According to PBEsol ΔSCF on r2SCAN+rVV10 geometries, a Si atom (in C6H15NSi; bonded to H and N, and to 3 Co of the surface) of reacted SiH3(NiPr2) (split into C6H15NSi (on Co) and 2 × H (on Co)) on bare Co(0001) (coverage 1.19 per nm²) (remark: its lab check passed, but had no case like this; other products may be lower) has a Si 2p3/2 core-level binding energy relative to EF (calibrated against one experimental peak) of 99.81 eV.
According to r²SCAN, gallium nitride (GaN) (space group P6_3mc) (wurtzite, uniaxial compression along [0001], all other stress components relaxed) has a deformation energy (0.8% compressive strain) of 0.9 meV per atom, a deformation energy (2% compressive strain) of 5.2 meV per atom, a deformation energy (4% compressive strain) of 20.7 meV per atom, a deformation energy (6% compressive strain) of 46.2 meV per atom, a deformation energy (8% compressive strain) of 81.0 meV per atom and a deformation energy (10% compressive strain) of 123.7 meV per atom.
At the r2SCAN+rVV10 level, antipolar orthorhombic (Pbca) ZrO2 with La on 12.5% of the cation sites, Ge on 6.25% of the cation sites and compensating vacancies on 3.12% of the O sites (stress-free, one quasi-random Zr26La4Ge2O62 cell) (remark: not checked against measurements; the antipolar phase is strongly distorted) shows a pseudocubic lattice parameter, shortest axis of 5.125 Å, a pseudocubic lattice parameter bpc, with apc ≤ bpc ≤ cpc of 5.164 Å and a length of the longest pseudocubic cell edge of 5.274 Å.
According to LDA on r2SCAN+rVV10 geometries, free-standing HfO2(111) (rhombohedral R3 parent phase, thickness of 5 cation layers) (indexed on a 5.1 × 5.1 × 5.1 Å cell, with 1 × (OH⁻ added on the positive face and H⁺ added on the negative face) per 44 Å² cell, faces named by its polarization as cut) (remark: not checked against measurements; the film left that phase as it relaxed, and what it became depends on the search) has a surface excess energy per unit area relative to the parent crystal and gaseous H2O at 0 K, averaged over both sides of 0.665 J/m² and a ΔE vs. bulk m-phase (P21/c) and free H2O at 0 K of 365.6 meV per cation.